Computed values

Calculations on the Pt2Co (1 1 8) surface (space group #141) with r2SCAN yield an E_surf of 1.83 J m⁻².

With r2SCAN, we obtain for the B2 RuSc (2 1 1) surface (space group #221) an E_surf of 2.18 J m⁻².

With r2SCAN+rVV10, we obtain for the ZrP2Se6 (0001) surface (space group #146) an E_surf of 0.13 J m⁻².

Calculations on the (100) surface of cubic LaTiO3 (space group Pm-3m) with r2SCAN+rVV10 yield an E_surf of 1.55 J m⁻².

With r2SCAN, we obtain for the Hg3SeS2 (1 0 1) surface (space group #9) an E_surf of 0.23 J m⁻².

With PBEsol, we obtain for the IrLa3Ge2 (1 0 0) surface (space group #62) an E_surf of 0.98 J m⁻².

Calculations on the (80-1) surface of V3W4Mo4 (space group C2/m) with r2SCAN yield an E_surf of 3.22 J m⁻².

Calculations on the ZnCo2Hf2 (0 0 1) surface (space group #71) with r2SCAN yield an E_surf of 2.24 J m⁻².